Computed values

PBE0-D3(BJ)//ωB97X-D3(BJ) run on gas-phase DEA reaction SiHCl₂Br + e⁻ → SiHCl₂ + Br⁻ (remark: not checked against measurements) finished: thermodynamic energy threshold E_thr at 0 K = 0.63 eV
PBE0-D3(BJ)//ωB97X-D3(BJ) run on gas-phase DEA reaction ZrOI₂ + e⁻ → ZrI₂ + O⁻ (remark: not checked against measurements) finished: thermodynamic energy threshold E_thr at 0 K = 6.04 eV
B2GP-PLYP-D3(BJ)//ωB97X-D3(BJ) run on gas-phase dissociative ionization e⁻ + AlH2(SiMe3) → AlH(SiMe3) + H⁺ + 2 e⁻ (remark: not checked against measurements) finished: thermodynamic energy threshold E_thr at 0 K = 16.96 eV
PBE0-D3(BJ)//ωB97X-D3(BJ) run on the gas-phase dissociative electron attachment e⁻ + SnMe3(iPr) → SnMe3⁻ + iPr (remark: not checked against measurements) finished: thermodynamic energy threshold E_thr at 0 K = 1.03 eV